Calculated properties

r²SCAN+U run on MgFeSiO4 olivine, neutral vacancy on the Fe sublattice, iron chemical potential at its upper limit finished: formation energy = 2.01 eV
r²SCAN+U run on nickel pyrophosphate (C2/m), neutral vacancy on the O sublattice, oxygen chemical potential at its upper limit finished: formation energy = 3.98 eV
r²SCAN run on LaPd2O4 (I41/a), neutral O vacancy, O-rich finished: formation energy = 2.53 eV
r²SCAN run on Y2HfN3 (Immm), neutral vacancy on the N sublattice, nitrogen chemical potential at its upper limit finished: formation energy = 4.33 eV
r²SCAN+rVV10 run on Cd4ZnS5 (R3m), neutral Cd vacancy, Cd-rich finished: formation energy = 3.92 eV
r²SCAN run on PKU-5 (Al4B6O15), neutral O vacancy, O-rich finished: formation energy = 6.72 eV
r²SCAN run on AgCd2GaS4 (I-42m), neutral vacancy on the Ag sublattice, silver chemical potential at its upper limit finished: formation energy = 1.29 eV
r²SCAN run on MgTi4N5 (R-3m), neutral N vacancy, N-rich finished: formation energy = 2.85 eV